First-principles data

Crystal & Space group & Case & Theory & Remark & Result \\
\hline
LuAl$_3$ & Pm$\bar{3}$m & aluminum vacancy & r2SCAN & this method missed its lab check on diffusion in compounds & effective formation energy (stoichiometric crystal at 300 °C) 1.31 eV \\
AlCu & C2/m & Al_Cu-V_Cu pair, cell_angle_beta 125 & RPBE & the same calculation in r2SCAN missed its lab check on diffusion in compounds & effective formation energy (stoichiometric crystal at 300 °C) 0.67 eV \\
Al$_3$Pt$_2$ & P$\bar{3}$m1 & platinum vacancy & r2SCAN & this method missed its lab check on diffusion in compounds & effective formation energy (stoichiometric crystal at 300 °C) 1.63 eV \\
the Ru vacancy on Si-terminated CsCl-type RuSi(111) & - & ideal cut, lowest-energy termination & r2SCAN & not checked against measurements; this ideal face wouldn't be stable in equilibrium & effective formation energy (against the bulk, stoichiometric crystal at 300 °C) 0.49 eV \\
surface vacancy V_Al on Al-terminated Al$_3$Ti(101) (D0_22 structure) & - & unreconstructed surface, lowest-energy termination & RPBE & not checked against measurements; uses lower magnetic states in which it wasn't relaxed & effective formation energy (against the bulk, stoichiometric crystal at 300 °C) 0.27 eV \\
the Si adatom on Si-terminated A15 Mo3Si(110) & - & ideal cut, lowest-energy termination & RPBE & not checked against measurements; uses lower magnetic states in which it wasn't relaxed & effective formation energy (against the bulk, stoichiometric crystal at 300 °C) 0.37 eV \\
Co vacancy on Si-terminated fluorite CoSi2(111) & - & unreconstructed surface, lowest-energy termination & PBEsol & not checked against measurements; this ideal face wouldn't be stable in equilibrium & effective formation energy (against the bulk, stoichiometric crystal at 300 °C) 0.15 eV \\
V_Hf on the Hf/Si-terminated (001) surface of FeB-type HfSi & - & unreconstructed surface, lowest-energy termination & PBEsol & not checked against measurements; this ideal face wouldn't be stable in equilibrium & effective formation energy (against the bulk, stoichiometric crystal at 300 °C) 0.68 eV \\
Ni3Si & Pm-3m & Ni-Si divacancy & PBEsol & the same calculation in r2SCAN missed its lab check on diffusion in compounds; uses lower magnetic states in which it wasn't relaxed & effective formation energy (stoichiometric crystal at 300 °C) 3.85 eV \\
aluminum vacancy at the calcium-terminated (100) face of Al$_2$Ca in the C15 structure & - & unreconstructed surface, lowest-energy termination & PBEsol & not checked against measurements; its lowest form is Ca vacancy plus Ca on Al's site; this ideal face wouldn't be stable in equilibrium & effective formation energy (against the bulk, stoichiometric crystal at 300 °C) 0.41 eV \\
vacant Al site on the (211) surface of cubic L12 Al$_3$Sc with mixed Al/Sc termination & - & unreconstructed surface, lowest-energy termination & PBEsol & not checked against measurements & effective formation energy (against the bulk, stoichiometric crystal at 300 °C) 0.68 eV \\
Li monovacancy on the mixed Al–Li termination of L1_2-type Al$_3$Li(110) & - & most stable rearrangement of the surface atoms found with 1×1 periodicity & PBEsol & not checked against measurements; this form of the face wouldn't be stable in equilibrium & effective formation energy (against the bulk, stoichiometric crystal at 300 °C) 0.58 eV \\
PdSi & Pnma & palladium vacancy & PBEsol & the same calculation in r2SCAN missed its lab check on diffusion in compounds & effective formation energy (stoichiometric crystal at 300 °C) 0.95 eV \\
Ni vacancy on Al/Ni-terminated D513 Ni2Al3(01-11) & - & unreconstructed surface, lowest-energy termination & PBEsol & not checked against measurements; this ideal face wouldn't be stable in equilibrium & effective formation energy (against the bulk, stoichiometric crystal at 300 °C) 0.03 eV \\
Nb vacancy on Al-terminated D022 Al3Nb(110) & - & unreconstructed surface, lowest-energy termination & PBEsol & not checked against measurements & effective formation energy (against the bulk, stoichiometric crystal at 300 °C) 2.22 eV \\